Calculated properties

r2SCAN+rVV10 predicts that glassy Si0.55C0.45 (density 2.680 g/cm³) (remark: a learned potential made the glass) has a harmonic vibrational heat capacity per unit mass at 100 K of 0.180 J/(g K), a harmonic vibrational heat capacity per unit mass at 150 K of 0.357 J/(g K), a harmonic vibrational heat capacity per unit mass at 200 K of 0.518 J/(g K), a harmonic vibrational heat capacity per unit mass at 250 K of 0.651 J/(g K), a harmonic vibrational heat capacity per unit mass at 300 K of 0.757 J/(g K) and a harmonic vibrational heat capacity per unit mass at 400 K of 0.903 J/(g K).

r2SCAN+rVV10 gives glassy HfO2-SiO2-Al2O3 (28.7 mol% SiO2 and 10.5 mol% Al2O3, balance HfO2) (remark: a learned potential made the glass) a harmonic vibrational heat capacity per unit mass at 100 K of 0.139 J/(g K), a harmonic vibrational heat capacity per unit mass at 150 K of 0.211 J/(g K), a harmonic vibrational heat capacity per unit mass at 200 K of 0.271 J/(g K), a harmonic vibrational heat capacity per unit mass at 250 K of 0.319 J/(g K), a harmonic vibrational heat capacity per unit mass at 300 K of 0.356 J/(g K) and a harmonic vibrational heat capacity per unit mass at 400 K of 0.407 J/(g K).

r2SCAN+rVV10 gives glassy SiO2-Bi2O3-HfO2 (17.1 mol% HfO2 and 14.3 mol% Bi2O3, balance SiO2) (remark: a learned potential made the glass) a harmonic vibrational heat capacity per unit mass at 500 K of 0.476 J/(g K) and a harmonic vibrational heat capacity per unit mass at 600 K of 0.500 J/(g K).

r2SCAN+rVV10 predicts that glassy Si0.39B0.45H0.16 (density 1.946 g/cm³) (remark: a learned potential made the glass) has a harmonic vibrational heat capacity per unit mass at 100 K of 0.275 J/(g K), a harmonic vibrational heat capacity per unit mass at 150 K of 0.468 J/(g K), a harmonic vibrational heat capacity per unit mass at 200 K of 0.641 J/(g K), a harmonic vibrational heat capacity per unit mass at 250 K of 0.790 J/(g K), a harmonic vibrational heat capacity per unit mass at 300 K of 0.913 J/(g K) and a harmonic vibrational heat capacity per unit mass at 400 K of 1.09 J/(g K).

r2SCAN+rVV10 predicts that amorphous Zr51Pb49 oxide (remark: a learned potential made the glass) has a harmonic vibrational heat capacity per unit mass at 100 K of 0.148 J/(g K), a harmonic vibrational heat capacity per unit mass at 150 K of 0.205 J/(g K), a harmonic vibrational heat capacity per unit mass at 200 K of 0.247 J/(g K), a harmonic vibrational heat capacity per unit mass at 250 K of 0.276 J/(g K), a harmonic vibrational heat capacity per unit mass at 300 K of 0.296 J/(g K) and a harmonic vibrational heat capacity per unit mass at 400 K of 0.321 J/(g K).

r2SCAN+rVV10 predicts that amorphous C76H14B10 at 1.926 g/cm³ (remark: a learned potential made the glass) has a harmonic vibrational heat capacity per unit mass at 500 K of 1.42 J/(g K) and a harmonic vibrational heat capacity per unit mass at 600 K of 1.61 J/(g K).

r2SCAN+rVV10 predicts that glassy In2O3-SiO2-MgO (28.8 mol% SiO2 and 27.3 mol% MgO, balance In2O3) (remark: a learned potential made the glass) has a harmonic vibrational heat capacity per unit mass at 100 K of 0.186 J/(g K), a harmonic vibrational heat capacity per unit mass at 150 K of 0.277 J/(g K), a harmonic vibrational heat capacity per unit mass at 200 K of 0.349 J/(g K), a harmonic vibrational heat capacity per unit mass at 250 K of 0.402 J/(g K), a harmonic vibrational heat capacity per unit mass at 300 K of 0.442 J/(g K) and a harmonic vibrational heat capacity per unit mass at 400 K of 0.496 J/(g K).

r2SCAN+rVV10 gives glassy Al2O3-MgO-SiO2 (33.3 mol% MgO and 15.2 mol% SiO2, balance Al2O3) (remark: a learned potential made the glass) a harmonic vibrational heat capacity per unit mass at 100 K of 0.238 J/(g K), a harmonic vibrational heat capacity per unit mass at 150 K of 0.417 J/(g K), a harmonic vibrational heat capacity per unit mass at 200 K of 0.573 J/(g K), a harmonic vibrational heat capacity per unit mass at 250 K of 0.700 J/(g K), a harmonic vibrational heat capacity per unit mass at 300 K of 0.800 J/(g K) and a harmonic vibrational heat capacity per unit mass at 400 K of 0.939 J/(g K).

r2SCAN+rVV10 predicts that glassy MgO/K2O-doped SiO2 (9.7 mol% MgO and 7.5 mol% K2O) (remark: a learned potential made the glass; the cells have voids) has a harmonic vibrational heat capacity per unit mass at 100 K of 0.292 J/(g K), a harmonic vibrational heat capacity per unit mass at 150 K of 0.439 J/(g K), a harmonic vibrational heat capacity per unit mass at 200 K of 0.559 J/(g K), a harmonic vibrational heat capacity per unit mass at 250 K of 0.659 J/(g K), a harmonic vibrational heat capacity per unit mass at 300 K of 0.743 J/(g K) and a harmonic vibrational heat capacity per unit mass at 400 K of 0.869 J/(g K).

r2SCAN+rVV10 predicts that glassy ZrO2-TiO2-SiO2 (30 mol% TiO2 and 12 mol% SiO2, balance ZrO2) (remark: a learned potential made the glass) has a harmonic vibrational heat capacity per unit mass at 100 K of 0.194 J/(g K), a harmonic vibrational heat capacity per unit mass at 150 K of 0.312 J/(g K), a harmonic vibrational heat capacity per unit mass at 200 K of 0.406 J/(g K), a harmonic vibrational heat capacity per unit mass at 250 K of 0.476 J/(g K), a harmonic vibrational heat capacity per unit mass at 300 K of 0.529 J/(g K) and a harmonic vibrational heat capacity per unit mass at 400 K of 0.597 J/(g K).

r2SCAN+rVV10 predicts that glassy Te67Si20In13 (remark: a learned potential made the glass) has a harmonic vibrational heat capacity per unit mass at 100 K of 0.171 J/(g K), a harmonic vibrational heat capacity per unit mass at 150 K of 0.196 J/(g K), a harmonic vibrational heat capacity per unit mass at 200 K of 0.210 J/(g K), a harmonic vibrational heat capacity per unit mass at 250 K of 0.217 J/(g K), a harmonic vibrational heat capacity per unit mass at 300 K of 0.222 J/(g K) and a harmonic vibrational heat capacity per unit mass at 400 K of 0.228 J/(g K).

r2SCAN+rVV10 gives glassy Se36Ge32Sb32 (remark: a learned potential made the glass) a harmonic vibrational heat capacity per unit mass at 500 K of 0.271 J/(g K) and a harmonic vibrational heat capacity per unit mass at 600 K of 0.272 J/(g K).

DFT (r2SCAN) predicts that amorphous Co82Zr18 (remark: a learned potential made the glass) has a harmonic vibrational heat capacity per unit mass at 500 K of 0.376 J/(g K) and a harmonic vibrational heat capacity per unit mass at 600 K of 0.379 J/(g K).

r2SCAN+rVV10 gives glassy La2O3-TiO2 (41.8 mol% La2O3, balance TiO2) (remark: a learned potential made the glass) a harmonic vibrational heat capacity per unit mass at 100 K of 0.188 J/(g K), a harmonic vibrational heat capacity per unit mass at 150 K of 0.275 J/(g K), a harmonic vibrational heat capacity per unit mass at 200 K of 0.338 J/(g K), a harmonic vibrational heat capacity per unit mass at 250 K of 0.382 J/(g K), a harmonic vibrational heat capacity per unit mass at 300 K of 0.414 J/(g K) and a harmonic vibrational heat capacity per unit mass at 400 K of 0.454 J/(g K).

DFT (r2SCAN) gives melt-quenched amorphous Ni65Ta30B5 (remark: a learned potential made the glass; some cells are partly ordered) a harmonic vibrational heat capacity per unit mass at 100 K of 0.157 J/(g K), a harmonic vibrational heat capacity per unit mass at 150 K of 0.202 J/(g K), a harmonic vibrational heat capacity per unit mass at 200 K of 0.226 J/(g K), a harmonic vibrational heat capacity per unit mass at 250 K of 0.239 J/(g K), a harmonic vibrational heat capacity per unit mass at 300 K of 0.247 J/(g K) and a harmonic vibrational heat capacity per unit mass at 400 K of 0.255 J/(g K).

DFT (r2SCAN) predicts that glassy W0.7N0.3 (remark: a learned potential made the glass) has a harmonic vibrational heat capacity per unit mass at 100 K of 0.0977 J/(g K), a harmonic vibrational heat capacity per unit mass at 150 K of 0.123 J/(g K), a harmonic vibrational heat capacity per unit mass at 200 K of 0.139 J/(g K), a harmonic vibrational heat capacity per unit mass at 250 K of 0.151 J/(g K), a harmonic vibrational heat capacity per unit mass at 300 K of 0.159 J/(g K) and a harmonic vibrational heat capacity per unit mass at 400 K of 0.170 J/(g K).

r2SCAN+rVV10 gives glassy ZnO-GeO2-In2O3 (20.3 mol% GeO2 and 7 mol% In2O3, balance ZnO) (remark: a learned potential made the glass) a harmonic vibrational heat capacity per unit mass at 500 K of 0.544 J/(g K) and a harmonic vibrational heat capacity per unit mass at 600 K of 0.560 J/(g K).

r2SCAN+rVV10 predicts that amorphous In67Mg19W14 oxide (remark: a learned potential made the glass) has a harmonic vibrational heat capacity per unit mass at 100 K of 0.168 J/(g K), a harmonic vibrational heat capacity per unit mass at 150 K of 0.245 J/(g K), a harmonic vibrational heat capacity per unit mass at 200 K of 0.305 J/(g K), a harmonic vibrational heat capacity per unit mass at 250 K of 0.348 J/(g K), a harmonic vibrational heat capacity per unit mass at 300 K of 0.379 J/(g K) and a harmonic vibrational heat capacity per unit mass at 400 K of 0.419 J/(g K).

r2SCAN+rVV10 gives amorphous Ta84Zr16 oxide (remark: a learned potential made the glass) a harmonic vibrational heat capacity per unit mass at 500 K of 0.366 J/(g K) and a harmonic vibrational heat capacity per unit mass at 600 K of 0.379 J/(g K).

r2SCAN+rVV10 gives amorphous Ta83Al17 oxide (remark: a learned potential made the glass) a harmonic vibrational heat capacity per unit mass at 100 K of 0.132 J/(g K), a harmonic vibrational heat capacity per unit mass at 150 K of 0.195 J/(g K), a harmonic vibrational heat capacity per unit mass at 200 K of 0.245 J/(g K), a harmonic vibrational heat capacity per unit mass at 250 K of 0.283 J/(g K), a harmonic vibrational heat capacity per unit mass at 300 K of 0.313 J/(g K) and a harmonic vibrational heat capacity per unit mass at 400 K of 0.352 J/(g K).

DFT (r2SCAN) predicts that melt-quenched amorphous Fe79B14Si7 (remark: a learned potential made the glass) has a harmonic vibrational heat capacity per unit mass at 500 K of 0.496 J/(g K) and a harmonic vibrational heat capacity per unit mass at 600 K of 0.504 J/(g K).

r2SCAN+rVV10 predicts that glassy SiO2-B2O3 (26.6 mol% B2O3, balance SiO2) (remark: a learned potential made the glass; the cells have voids) has a harmonic vibrational heat capacity per unit mass at 100 K of 0.290 J/(g K), a harmonic vibrational heat capacity per unit mass at 150 K of 0.439 J/(g K), a harmonic vibrational heat capacity per unit mass at 200 K of 0.569 J/(g K), a harmonic vibrational heat capacity per unit mass at 250 K of 0.683 J/(g K), a harmonic vibrational heat capacity per unit mass at 300 K of 0.781 J/(g K) and a harmonic vibrational heat capacity per unit mass at 400 K of 0.938 J/(g K).

r2SCAN+rVV10 predicts that glassy ZrO2-doped Al2O3 (9.5 mol% ZrO2) (remark: a learned potential made the glass) has a harmonic vibrational heat capacity per unit mass at 100 K of 0.209 J/(g K), a harmonic vibrational heat capacity per unit mass at 150 K of 0.375 J/(g K), a harmonic vibrational heat capacity per unit mass at 200 K of 0.524 J/(g K), a harmonic vibrational heat capacity per unit mass at 250 K of 0.648 J/(g K), a harmonic vibrational heat capacity per unit mass at 300 K of 0.746 J/(g K) and a harmonic vibrational heat capacity per unit mass at 400 K of 0.880 J/(g K).

r2SCAN+rVV10 predicts that amorphous Si52Al48 oxynitride with 16% N (remark: a learned potential made the glass) has a harmonic vibrational heat capacity per unit mass at 100 K of 0.230 J/(g K), a harmonic vibrational heat capacity per unit mass at 150 K of 0.392 J/(g K), a harmonic vibrational heat capacity per unit mass at 200 K of 0.534 J/(g K), a harmonic vibrational heat capacity per unit mass at 250 K of 0.653 J/(g K), a harmonic vibrational heat capacity per unit mass at 300 K of 0.751 J/(g K) and a harmonic vibrational heat capacity per unit mass at 400 K of 0.895 J/(g K).